Simulation summary

| compound | system | functional | remark | molecular adsorption energy, E(surface + molecule) − E(surface) − E(molecule) [eV] |
|---|---|---|---|---|
| bare TiN(100) slab | tricarbonyl(trimethylenemethane)ruthenium adsorbed on a full inhibitor layer of methanethiol (bound by MeSH → CH3S* + ½ H2; 6.2 per nm²), 1.78 nm² supercell | optB88-vdW//r2SCAN+rVV10 | not checked against measurements | -0.57 |